| Crystal | Case | Theory | Remark | Reaction barrier referenced to the separately adsorbed reactants [eV] |
|---|---|---|---|---|
| CH3NC(CH3)O* + O* → CH3C(O)NCH2* + OH* step on the (0001) surface of Ru | - | RPBE//rev-vdW-DF2 | - | 1.53 |
| Mo(CH3)Cl3* + H* → MoCl3* + CH4* step on the (110) surface of Mo | - | optB88-vdW//rev-vdW-DF2 | the same calculation in rev-vdW-DF2 missed its lab check; a bond is so stretched that an adsorbate may be little more than its pieces; probably too high; only an estimate, as no saddle converged; further bonds break past the saddle | 1.25 |
| elementary step Rh(CH2CHCH2)3* + H* ⟶ Rh(CH2CHCH2)2* + CH3CHCH2* on H-precovered Rh(111) at 5.1 H per nm² | supercell area of 1.57 nm² | rev-vdW-DF2 | this method missed its lab check on clean surfaces' barriers; a lower path, on which other bonds change too, may exist; only an estimate, as no saddle converged | 0.52 |
| reaction Ir(EtCp)(chd)* + O* → Ir(cyclo[C(CHCH3)CHCHCHCH])(chd)* + OH* on Ir(211) | chd: 1,3-cyclohexadiene | RPBE//rev-vdW-DF2 | - | 2.03 |